DFT results

α-Zn2V2O7 (space group C2/c), (011) surface by DFT (r2SCAN) → surface energy per unit area 0.56 J m⁻²
C14 WBe2 (space group P63/mmc), (10-11) surface by DFT (r2SCAN) → surface energy per unit area 3.65 J m⁻²
Ti5Sn3 (11-22) surface (space group P63/mcm) by DFT (r2SCAN) → surface energy per unit area 1.57 J m⁻²
RbCu4S3 (001) surface (space group P4/mmm) by DFT (r2SCAN) → surface energy per unit area 0.37 J m⁻²
full-Heusler ScAu2Al (211) surface by DFT (LDA) → surface energy per unit area 1.44 J m⁻²
CaNi2Zn3 (21-30) surface (space group P6/mmm), no spin by DFT (r2SCAN) → surface energy per unit area 1.36 J m⁻²
Cd2Sn2As3N (001) surface (space group C2) by DFT (r2SCAN) → surface energy per unit area 0.62 J m⁻²
Ti5AlSb2 (100) surface (space group I4/mcm) by DFT (r2SCAN) → surface energy per unit area 1.58 J m⁻²
Zn5In2Te8 (10-1) surface (space group P2) by r²SCAN+rVV10 → surface energy per unit area 0.48 J m⁻²
SrNi2GeAs (102) surface (space group I4mm), no spin by DFT (r2SCAN) → surface energy per unit area 0.90 J m⁻²
La3SbN2 (001) surface (space group Pmmn) by r²SCAN+rVV10 → surface energy per unit area 0.88 J m⁻²
Hf2NbIn (001) surface (space group P4/mmm) by DFT (r2SCAN) → surface energy per unit area 1.53 J m⁻²
La12Ni6Te (321) surface (space group Im-3), no spin by DFT (r2SCAN) → surface energy per unit area 0.78 J m⁻²
Ir3Si2 (space group P-3m1), (0001) surface by DFT (r2SCAN) → surface energy per unit area 2.21 J m⁻²
aluminate sodalite Ca4Al6O12S (111) surface by DFT (r2SCAN) (remark: may be polar) → surface energy per unit area 1.51 J m⁻²
Ga2O3 (10-1) surface (space group Cc) by DFT (r2SCAN) (remark: may be polar) → surface energy per unit area 1.13 J m⁻²